At the PBE+D3(BJ) level, InGa3Se4 (P3m1) shows an elastic modulus C13 of 11.38 GPa, an elastic modulus C33 of 35.16 GPa, an elastic modulus C44 of 10.68 GPa and a VRH Poisson's ratio of 0.244.
At the DFT (LDA) level, Al3AsSb2 (#156) shows an elastic modulus C13 of 31.56 GPa, an elastic modulus C33 of 121.6 GPa and an elastic modulus C44 of 30.75 GPa.
At the DFT-r2SCAN level, BaAlGa (#187) shows an elastic modulus C13 of 15.76 GPa, an elastic modulus C33 of 71.75 GPa, an elastic modulus C44 of 25.67 GPa, a VRH Poisson's ratio of 0.214, a longitudinal sound velocity vl (polycrystalline) of 4.252 km s⁻¹ and a transverse wave speed cT in a polycrystalline solid of 2.565 km s⁻¹.
At the DFT-PBE level, CdCuO2 (P4/mmm) shows an elastic modulus C13 of 56.94 GPa, an elastic modulus C33 of 177.4 GPa, an elastic modulus C44 of 20.70 GPa, a VRH Poisson's ratio of 0.344, a longitudinal sound velocity vl (polycrystalline) of 5.252 km s⁻¹ and a transverse wave speed cT in a polycrystalline solid of 2.561 km s⁻¹.
According to DFT-PBEsol, Al3As2Sb (#156) (lattice fixed to that of Ga3As2Sb) has an elastic modulus C13 of 38.20 GPa, an elastic modulus C33 of 131.4 GPa, an elastic modulus C44 of 30.60 GPa, a VRH Poisson's ratio of 0.281, a longitudinal sound velocity vl (polycrystalline) of 5.383 km s⁻¹ and a transverse wave speed cT in a polycrystalline solid of 2.972 km s⁻¹.
At the DFT-r2SCAN level, GaB2N2P (#156) (lattice fixed to that of AlB2N2P) shows an elastic modulus C13 of 104.5 GPa, an elastic modulus C33 of 604.1 GPa, an elastic modulus C44 of 139.7 GPa, a VRH Poisson's ratio of 0.264, a longitudinal sound velocity vl (polycrystalline) of 9.810 km s⁻¹ and a transverse wave speed cT in a polycrystalline solid of 5.557 km s⁻¹.
According to DFT (LDA), NbTaC2 (#123) has an elastic modulus C13 of 110.1 GPa, an elastic modulus C33 of 849.8 GPa, an elastic modulus C44 of 200.3 GPa, a VRH Poisson's ratio of 0.208, a longitudinal sound velocity vl (polycrystalline) of 7.768 km s⁻¹ and a transverse wave speed cT in a polycrystalline solid of 4.716 km s⁻¹.
At the DFT-r2SCAN level, α-Ti (P63/mmc) shows an elastic modulus C13 of 76.28 GPa, an elastic modulus C33 of 197.6 GPa, an elastic modulus C44 of 51.79 GPa, a VRH Poisson's ratio of 0.305, a longitudinal sound velocity vl (polycrystalline) of 6.394 km s⁻¹ and a transverse wave speed cT in a polycrystalline solid of 3.387 km s⁻¹. When it is measured, the C13 is 69 GPa (hcp), the C33 is 180.7 GPa (α, hexagonal close-packed, single crystal, 298 K, adiabatic), the C44 is 46.7 GPa (hcp, single crystal, 298 K), the Poisson's ratio is 0.34 (>99% purity), the longitudinal speed of sound is 6.05 km/s (iodide titanium crystal bar) and the transverse speed of sound is 3.12 km/s.
At the DFT-PBEsol level, Hf3Si3N8 (#146) shows an elastic modulus C13 of 85.81 GPa, an elastic modulus C33 of 373.1 GPa, an elastic modulus C44 of 72.81 GPa, a VRH Poisson's ratio of 0.295, a longitudinal sound velocity vl (polycrystalline) of 5.889 km s⁻¹ and a transverse wave speed cT in a polycrystalline solid of 3.176 km s⁻¹.
At the DFT-PBEsol level, TiSiC2 (#186) shows an elastic modulus C13 of 128.9 GPa, an elastic modulus C33 of 246.0 GPa, an elastic modulus C44 of 53.94 GPa, a VRH Poisson's ratio of 0.320, a longitudinal sound velocity vl (polycrystalline) of 8.953 km s⁻¹ and a transverse wave speed cT in a polycrystalline solid of 4.603 km s⁻¹.
At the DFT-PBE level, MgZnTe2 (#123) shows an elastic modulus C13 of 31.89 GPa, an elastic modulus C33 of 80.26 GPa, an elastic modulus C44 of 18.21 GPa, a VRH Poisson's ratio of 0.311, a longitudinal sound velocity vl (polycrystalline) of 3.701 km s⁻¹ and a transverse wave speed cT in a polycrystalline solid of 1.937 km s⁻¹.
According to DFT-PBEsol, LaAlInN3 (#156) has an elastic modulus C13 of 103.5 GPa, an elastic modulus C33 of 327.6 GPa, an elastic modulus C44 of 46.43 GPa, a VRH Poisson's ratio of 0.379, a longitudinal sound velocity vl (polycrystalline) of 5.624 km s⁻¹ and a transverse wave speed cT in a polycrystalline solid of 2.484 km s⁻¹.
At the DFT-r2SCAN level, ZrVCN (P4/mmm) (remark: doubtful) shows an elastic modulus C13 of 120.1 GPa, an elastic modulus C33 of 463.4 GPa, an elastic modulus C44 of 149.8 GPa, a VRH Poisson's ratio of 0.227, a longitudinal sound velocity vl (polycrystalline) of 8.885 km s⁻¹ and a transverse wave speed cT in a polycrystalline solid of 5.282 km s⁻¹.
According to DFT-PBEsol, BeZn3S4 (P3m1) has an elastic modulus C13 of 47.99 GPa, an elastic modulus C33 of 167.2 GPa, an elastic modulus C44 of 32.30 GPa, a VRH Poisson's ratio of 0.301, a longitudinal sound velocity vl (polycrystalline) of 5.857 km s⁻¹ and a transverse wave speed cT in a polycrystalline solid of 3.126 km s⁻¹.
According to DFT-PBEsol, HfTaB2 (#123) has an elastic modulus C13 of 79.46 GPa, an elastic modulus C33 of 515.4 GPa, an elastic modulus C44 of 103.2 GPa, a VRH Poisson's ratio of 0.245, a longitudinal sound velocity vl (polycrystalline) of 5.710 km s⁻¹ and a transverse wave speed cT in a polycrystalline solid of 3.317 km s⁻¹.
At the DFT (LDA) level, CdMg (#187) (lattice fixed to that of CdZn) shows an elastic modulus C13 of 75.25 GPa, an elastic modulus C33 of 110.4 GPa, an elastic modulus C44 of 28.91 GPa, a VRH Poisson's ratio of 0.338, a longitudinal sound velocity vl (polycrystalline) of 4.973 km s⁻¹ and a transverse wave speed cT in a polycrystalline solid of 2.458 km s⁻¹.
According to DFT-PBE, Al4P3As (#160) has an elastic modulus C13 of 39.61 GPa, an elastic modulus C33 of 156.6 GPa, an elastic modulus C44 of 39.91 GPa, a VRH Poisson's ratio of 0.259, a HV (empirical estimate) of 6.832 GPa and a longitudinal sound velocity vl (polycrystalline) of 7.225 km s⁻¹.
According to DFT-PBEsol, LiScO2 (P41212) has an elastic modulus C13 of 57.38 GPa, an elastic modulus C33 of 122.5 GPa, an elastic modulus C44 of 30.35 GPa and a VRH Poisson's ratio of 0.369.
According to DFT-PBEsol, PdNi2 (#164) has an elastic modulus C13 of 134.3 GPa, an elastic modulus C33 of 368.0 GPa, an elastic modulus C44 of 82.05 GPa, a VRH Poisson's ratio of 0.317, a longitudinal sound velocity vl (polycrystalline) of 5.651 km s⁻¹ and a transverse wave speed cT in a polycrystalline solid of 2.924 km s⁻¹.
According to DFT-PBE, Sc2GaAlN4 (#160) has an elastic modulus C13 of 84.13 GPa, an elastic modulus C33 of 461.4 GPa, an elastic modulus C44 of 108.3 GPa, a VRH Poisson's ratio of 0.247, a longitudinal sound velocity vl (polycrystalline) of 8.813 km s⁻¹ and a transverse wave speed cT in a polycrystalline solid of 5.108 km s⁻¹.
According to RPBE, HfNbC2 (#123) has an elastic modulus C13 of 117.4 GPa, an elastic modulus C33 of 558.4 GPa, an elastic modulus C44 of 176.2 GPa, a VRH Poisson's ratio of 0.206, a longitudinal sound velocity vl (polycrystalline) of 7.136 km s⁻¹ and a transverse wave speed cT in a polycrystalline solid of 4.344 km s⁻¹.
At the PBE+D3(BJ) level, titanium(IV) sulfide (TiS2) (#164) shows an elastic modulus C13 of 12.95 GPa, an elastic modulus C33 of 63.98 GPa, an elastic modulus C44 of 22.20 GPa and a VRH Poisson's ratio of 0.195.
According to DFT-r2SCAN, Lu2Si3N4O3 (#113) has an elastic modulus C13 of 85.98 GPa, an elastic modulus C33 of 308.9 GPa, an elastic modulus C44 of 84.33 GPa, a VRH Poisson's ratio of 0.255, a longitudinal sound velocity vl (polycrystalline) of 6.901 km s⁻¹ and a transverse wave speed cT in a polycrystalline solid of 3.956 km s⁻¹.
According to DFT (LDA), ScAlAs2 (#156) has an elastic modulus C13 of 54.85 GPa, an elastic modulus C33 of 95.46 GPa, an elastic modulus C44 of 8.34 GPa, a VRH Poisson's ratio of 0.400, a longitudinal sound velocity vl (polycrystalline) of 4.765 km s⁻¹ and a transverse wave speed cT in a polycrystalline solid of 1.947 km s⁻¹.
At the DFT-PBE level, Ni2HgSi (#123) shows an elastic modulus C13 of 94.41 GPa, an elastic modulus C33 of 171.7 GPa, an elastic modulus C44 of 37.69 GPa, a VRH Poisson's ratio of 0.360, a longitudinal sound velocity vl (polycrystalline) of 4.239 km s⁻¹ and a transverse wave speed cT in a polycrystalline solid of 1.984 km s⁻¹.
At the PBE+D3(BJ) level, 1T-niobium(IV) telluride (#164) shows an elastic modulus C13 of 24.51 GPa, an elastic modulus C33 of 60.22 GPa, an elastic modulus C44 of 31.90 GPa and a VRH Poisson's ratio of 0.210.
According to optB86b-vdW, TaMoC2 (#123) has an elastic modulus C13 of 135.4 GPa, an elastic modulus C33 of 699.2 GPa, an elastic modulus C44 of 157.9 GPa, a VRH Poisson's ratio of 0.250, a longitudinal sound velocity vl (polycrystalline) of 7.219 km s⁻¹ and a transverse wave speed cT in a polycrystalline solid of 4.167 km s⁻¹.
According to DFT-PBE, AuAlSe2 (#194) has an elastic modulus C13 of 37.75 GPa, an elastic modulus C33 of 248.0 GPa, an elastic modulus C44 of 9.07 GPa, a VRH Poisson's ratio of 0.336, a longitudinal sound velocity vl (polycrystalline) of 3.666 km s⁻¹ and a transverse wave speed cT in a polycrystalline solid of 1.823 km s⁻¹.
At the DFT-PBEsol level, Al2AsSb (#160) shows an elastic modulus C13 of 33.09 GPa, an elastic modulus C33 of 120.0 GPa, an elastic modulus C44 of 29.00 GPa, a VRH Poisson's ratio of 0.271, a HV (empirical estimate) of 4.968 GPa and a longitudinal sound velocity vl (polycrystalline) of 5.119 km s⁻¹.
According to DFT-PBE, Ca6PBiCl6 (#123) has an elastic modulus C13 of 11.89 GPa, an elastic modulus C33 of 78.72 GPa, an elastic modulus C44 of 17.08 GPa, a VRH Poisson's ratio of 0.231, a longitudinal sound velocity vl (polycrystalline) of 4.773 km s⁻¹ and a transverse wave speed cT in a polycrystalline solid of 2.825 km s⁻¹.
At the DFT (LDA) level, Zn2AsI (#160) shows an elastic modulus C13 of 14.67 GPa, an elastic modulus C33 of 55.80 GPa and an elastic modulus C44 of 8.96 GPa.
According to PBE+D3(BJ), WMoS2Se2 (#187) has an elastic modulus C13 of 11.77 GPa, an elastic modulus C33 of 66.34 GPa and an elastic modulus C44 of 22.51 GPa.